Calculated properties

We ran harmonic transition-state theory on RPBE//rev-vdW-DF2 on the reaction Rh(CH2CHCHCH2)(Cp)* → Rh(cyclo[CCHCHCHCH])(CH2CHCHCH2)* + H* on Rh(100) (remark: it probably has a faster way to split) and found that its log10 of the reactive sticking probability at 300 °C is 0.0.
When the Pt_Si-Sb_Si associate in Si-I (charge 0, spin 1/2, about Cs symmetry, nucleus: Si with 3 Si at 2.33 to 2.35 Å and 1 Sb at 2.53 Å, 4.07 Å from the atom with the most spin) is calculated with PBEsol on HSE06 geometries, the local spin population from Voronoi analysis is 0.031 electrons.
When a Ni_Ti center in tetragonal SrTiO₃ (spin-polarized, total moment 0 μB at charge state 0 and 1 μB at charge state -1) is calculated with DFT-r2SCAN (remark: one charge is never the lowest (negative U); depends on the cell's size; may include a distortion of the host itself; such barriers missed their lab check, and real ones can be far lower), the electron capture barrier from Marcus theory (initial charge state 0) is 0.07 eV, the classical thermal barrier for hole capture from the 1D configuration-coordinate model, starting charge state -1 is 0.00 eV and the Marcus barrier for hole capture in charge state -1 is 0.01 eV.
When a Ga atom (bonded to 5 O; 2.46 Å from the defect) at interstitial H (charge -1; as H on metal; nearest metals Ga at 1.7 Å, In at 2.1 Å, Ga at 2.5 Å, Ga at 3.1 Å and Ga at 3.4 Å) in a-In-Ga-O (cation ratio In:Ga = 1:2) is calculated with HSE06 on r²SCAN geometries (remark: such values missed their lab check; a learned potential made the glass; usually not the lowest form at this charge), the ⁷¹Ga NMR quadrupolar coupling parameter C_Q is 23.1 MHz.
When Th diffusing along the Σ11 (113)[1-10] STGB of fcc Ir is calculated with RPBE (remark: the same calculation in r2SCAN missed its lab check), the activation enthalpy of diffusion in the [1-10] direction, including any defect formation enthalpy is 4.02 eV, the activation enthalpy of diffusion in the [33-2] direction, including any defect formation enthalpy is 4.43 eV, the activation energy difference relative to bulk diffusion, along the easiest direction is 1.16 eV and the activation energy in the easiest direction minus the bulk value, plus the segregation energy is -1.42 eV.
When Hf-substituted Ruddlesden-Popper Sr₅Ti₄O₁₃ (1 Hf on Ti sites per 2 f.u.) (zero-stress equilibrium, C2 structure, high-symmetry RP parent axes a ≤ b) is calculated with DFT (LDA) (remark: not checked against measurements; functionals disagree on whether it's polar; includes local shifts around the defects), the mean Ti polar displacement ⟨u_a⟩ is 0.000 angstrom, the avg. Ti polar shift ∥ b is 0.000 angstrom, the average polar shift of Ti in the c direction is 0.001 angstrom and the ionic polarisation using formal charges is 0.5 μC/cm².
We ran r²SCAN+rVV10//rev-vdW-DF2 on the reaction Ni(tmeda)* → Ni(CH3N(CH3)CH2CHN(CH3)CH3)* + H* on Ni/Si-terminated NiSi(010) (axes b < a < c) (tmeda: tetramethylethylenediamine) (remark: the same calculation in rev-vdW-DF2 missed its lab check; the barrier may be too low, as DFT didn't follow the whole path; the barrier may be far too high, as the path may not begin at the reactant's lowest pose) and found that its activation energy (E_a) relative to the adsorbed reactant state is 1.46 eV.
We ran DFT-PBEsol on diffusion of the Si self-interstitial along the coincidence interface of tetragonal MoSi2(110) with bcc Ta(110) (surface cell ratio 3:7, misorientation 24.7°, Ta strain ε1 = 1.4%, ε2 = -3.1%) (remark: the same calculation in r2SCAN missed its lab check; an idealized interface) and found that its migration barrier in the easiest direction minus the bulk's, plus the segregation energy is -2.49 eV.
When gaseous NbF4(OiPr) (name: tetrafluoro(isopropoxo)niobium) is calculated with PBE0-D3(BJ)//ωB97X-D3(BJ) (remark: not checked against measurements), the vertical ionization energy is 11.56 eV, the vertical electron affinity is 0.56 eV, the adiabatic electron affinity EA_ad is 1.41 eV and the vertical photodetachment energy of the anion is 2.12 eV.
We ran PBEsol ΔSCF on r²SCAN+rVV10 geometries on a surface Hf atom (bonded to 5 O, and to Cl of the adsorbate; 0.6 Å below the adsorbate-free surface's top heavy atom) beside intact adsorbed HfCl4 on clean (001)-oriented monoclinic HfO₂ surface (surface coverage 0.95 nm⁻²) (remark: its lab check passed, but had no case like this; the surface is metastable, as it has a lower form; partly dissociated, with a bond stretched by over 18%; a bond of the surface opens; less sure for a transition metal in a compound) and found that its ΔE_B(Hf 4f7/2) relative to the substrate line is 0.21 eV.
When Ti-site vanadium in orthorhombic TiSi [Pnma] is calculated with RPBE on r²SCAN geometries (remark: not checked against measurements), the heat of solution of vanadium (references: bulk V and bulk Ti) is 0.80 eV.
We ran PBEsol (partly with r²SCAN force constants) + T-matrix on the In vacancy in rhombohedral ZnInGaO₄ [R3m] (modeled as ordered, charge state q = -3) (remark: not checked against measurements; the defect's scattering is probably a little low; a charged defect's resonance can depend on the cell's size; the real, disordered material conducts heat much less well; a lower structure may have been missed; this charge state may not be the stable one) and found that its lowest resonant phonon-scattering frequency, sharp or broad, from the scattering phase shifts is 2.9 THz.
When an ordered monolayer of the carboxylic acid C5H10O2 (R-COOH → RCOO* + H*, R = butyl, H* on a surface anion) on clean RuO₂(110) surface is calculated with rev-vdW-DF2 (remark: not checked against measurements; r2SCAN+rVV10's magnetism here may be an artefact; a small difference, which magnifies errors; at one density or more, not every molecule is bonded to the surface; at one density or more, protons moved, so the layer isn't quite the equation's product; at one density or more, without spin, though the layer may be magnetic), the incremental reaction energy per added molecule (3.40 → 5.10 nm⁻², negative if exothermic) is -0.9 eV.
When the reactant complex (RC) for the ligand-exchange reaction TaI₅ + SiH(CH₃)₃ → TaHI₄ + SiI(CH₃)₃ in the gas phase (spin singlet) is calculated with PW6B95-D3(BJ)//ωB97X-D3(BJ) (remark: not checked against measurements), the relative enthalpy ΔH at 298 K (isolated reactants taken as zero) is -59.4 kJ mol⁻¹.
When a Cl atom (in Cl5Si2; bonded to Si; Cl-Si 2.09 Å; one of 2 alike) of reacted Si2Cl6 (split into Cl5Si2 (on Cu) and Cl (on Cu)) on pristine copper (100) substrate (surface coverage 0.99 nm⁻²) is calculated with r²SCAN ΔSCF on r²SCAN+rVV10 geometries (remark: its lab check passed, but had no case like this; other products may be lower), the Cl 2p3/2 binding energy (referenced to the Fermi level, calibrated to one measured line) is 199.06 eV.
We ran rev-vdW-DF2 on an ordered monolayer of the carboxylic acid C12H24O3 (R-COOH → RCOO* + ½ H2, R = 11-hydroxyundecyl) on pristine (111) facet of Ag (packing density 5.56 molecules/nm², 2 per supercell) and found that its N_gauche in the tails is 0 per cell, its mean number of adsorbate–substrate bonds is 2.5 per molecule and its average O(molecule)–Ag(surface) bond distance is 2.33 angstrom.
We ran DFT-HSE06 on the Se_As-V_As associate in cubic GaAs (spin-polarized, total moment 0 μB at charge state 0 and 1 μB at charge state -1) (remark: one charge is never the lowest (negative U); the same atoms are lower as another defect; it has rearranged away from the named sites) and found that its configuration coordinate displacement ΔQ for the 0/-1 transition is 16.59 amu^½ Å and its maximum atomic displacement between charge states 0 and -1 is 1.62 angstrom.
When S on N's site next to a vacancy of N in wurtzite AlN [P63mc] (charge +1, spin 1/2, about C1 symmetry, nucleus: Al with 2 N at 1.87 to 1.88 Å and 1 S at 2.27 Å, with the most spin) is calculated with r²SCAN on HSE06 geometries, the quadrupole coupling constant C_Q(²⁷Al) is 9.62 MHz and the local spin population from Voronoi analysis is 0.207 electrons.
We ran RPBE ΔSCF on r²SCAN+rVV10 geometries on a surface Ru atom (bonded to 9 Ru, and to C of the adsorbate; 0.1 Å above the adsorbate-free surface's top heavy atom) beside intact adsorbed 2,2,6,6-tetramethyl-3,5-heptanedione (enol) on bare Ru(0001) (coverage 0.63 per nm²) (remark: its lab check passed, but had no case like this) and found that its Ru 3d5/2 binding energy (referenced to the Fermi level, calibrated to one measured line) is 279.58 eV and its ΔE_B(Ru 3d5/2) relative to the substrate line is -0.42 eV.
We ran DFT-HSE06 on C replacing O, plus added H, near the interface of an amorphous Al₂O₃ layer on amorphous InGaZnO₄ (in the amorphous InGaZnO₄, 6.3 Å away from interface 2) (remark: one site in one model; its depth differs with its charge; this method missed its lab check) and found that its C-13 Fermi contact hyperfine constant A_iso of the most spin-polarized atom, charge state +2 is 42.2 MHz.
We ran DFT-r2SCAN on an In atom (bonded to 5 O; to 6 O without the defect; 2.50 Å from the defect) at an O vacancy (charge 0; the missing O was bonded to 3 In; nearest metals In at 1.9 Å, In at 1.9 Å, In at 2.5 Å, In at 3.0 Å and Ga at 3.4 Å) in amorphous In-Ga-Zn oxide (In:Ga:Zn = 3:2:1) (remark: not checked against measurements; a learned potential made the glass; with the core hole its sign may differ) and found that its initial-state ΔBE(In 1s) vs. the In mean in the defect-free film is -0.06 eV and its initial-state In 1s core-level binding energy shift relative to the same atom in the defect-free structure is 0.40 eV.
When a regular Ge-Ge bond with 2 added H atoms near the GeO₂/Ge(001) interface (1.1 Å on the germanium side of interface no. 1) is calculated with HISS (remark: one site in one model; the passivant doesn't stay bonded at the defect; its depth differs with its charge; the same calculation in HSE06 missed its lab check), the Fermi energy relative to the Ge VBM at which charge states +2 and 0 are equally stable is 0.23 eV.
When gaseous TaMeCl4 (name: tetrachloro(methyl)tantalum) is calculated with binary-encounter-Bethe (BEB) theory on G0W0 levels//ωB97X-D3(BJ) (remark: not checked against measurements), the σ_ion (total, electron impact, 100 eV) is 20.4 Å², the σ_ion (total, electron impact, 200 eV) is 15.8 Å², the σ_ion (total, electron impact, 500 eV) is 9.05 Å² and the σ_ion (total, electron impact, 1000 eV) is 5.43 Å².
We ran DFT-PBEsol on the band of the torsion of CH3 bonded to C (one mode per cell) at the reacting site after the step N-H* + Mo(NtBu)2(NMe2)2 → N-Mo(NtBu)2(NMe2)* + HNMe2 on (0001) surface of β-Si₃N₄ bearing 6.0 NH₂ and 6.0 NH per square nanometer (cell covering 1.5 square nanometres) (remark: not checked against measurements; the product may have lower forms; rough, from few k-points) and found that its I_IR per cell (in-plane, x + y) is 0.6 km/mol.